Formula	Symmetry	System	Method	Result
silver subfluoride (Ag2F)	P-3m1	(11-20) surface, 5.9 Å film	DFT-LDA	electronic density of states near the Fermi level (within about 0.2 eV) 0.176 states/eV per atom
orthorhombic RuLuB4	Pbam	(010) facet, film 17.1 angstroms in thickness	MACE-MPA-0 (machine-learned potential)	surface energy γ 2.7 J/m2